Simulation summary

Ta4FeGe (space group P4/mcc) | DFT-r2SCAN | B0: 213 GPa
Hf4N5 (space group I4/m) | DFT-r2SCAN | B0: 228 GPa
Rb2Mg2Te3 (space group Pnma) | r2SCAN+rVV10 | B0: 19 GPa
MgAuZn (space group Cmcm) | DFT-r2SCAN | B0: 85 GPa